Calculated properties

r²SCAN gives SrOsO2N (P2/m, No. 10) an E_f of -1.51 eV per atom.
PBE0 predicts that Na3Li3Al2F12 (Ia-3d) has an E_f of -3.35 eV per atom.
r2SCAN+D4 gives N2S3ClF (P2_1, No. 4) an average volume per atom of 20.4 Å^3/atom.
r2SCAN+U gives Cs3NiO2(O2) (P21/m) an average volume per atom of 24.3 Å^3/atom.